First-principles data

When rhombohedral magnesium lead selenide (MgPb4Se5) (space group No. 160) is calculated with r2SCAN, the V/N is 35.6 Å³ per atom.

When Nb4CN3 (space group Pm) is calculated with r2SCAN+SOC, the V/N is 12.0 Å³ per atom.

We ran rigid-ion Morse (force field) on orthorhombic zinc tin oxide (Zn2SnO4) (space group No. 65) and found that its V/N is 11.6 Å³ per atom.

We ran HSE06 on tetragonal ordered Mg0.25Cd0.25Hg0.5Se (space group No. 121) (under uniaxial strain of -1.6% in the [100] direction) and found that its V/N is 28.5 Å³ per atom.